First-principles data

rev-vdW-DF2 gives tungsten sulfoselenide (WSeS) (space group Imm2, No. 44) an energy relative to the C2/m order with 65% unlike pairs of -0.091 meV/atom.